{"formula": "BiSb₂Te₃", "sg": "P3̄m1", "xc": "r²SCAN+rVV10", "remark": "metallic, and in good metals electrons carry most of the heat", "bulk over shear modulus": 1.56, "longitudinal sound speed [km/s]": 2.95, "transverse sound speed [km/s]": 1.73, "mean sound speed [km/s]": 1.92, "Debye temperature [K]": 178, "minimum lattice thermal conductivity [W/(m K)]": 0.35}